Computed values

At the DFT (PBEsol) level, Ra2Sr4NiPdO10 [C2/m] shows a mean bond length at the Pd site for 6-fold coordination of 2.023 Å and a mean bond length at the Ni site for 6-fold coordination of 1.935 Å.
According to r2SCAN meta-GGA, ZrPtNi₂Pd₂ [No. 44] has a mean bond length at the Pd site for 6-fold coordination of 2.509 Å.
According to rev-vdW-DF2, PdF₅ [No. 15] has a mean bond length at the Pd site for 6-fold coordination of 1.913 Å.
At the DFT (PBEsol) level, GdNi₂Pd₂In [No. 44] shows a mean bond length at the Pd site for 6-fold coordination of 2.591 Å.
At the HSE06+D3 level, PdPtGe2S8 [C2/m] shows a mean bond length at the Pd site for 6-fold coordination of 2.364 Å and a mean bond length at the Pt site for 6-fold coordination of 2.359 Å.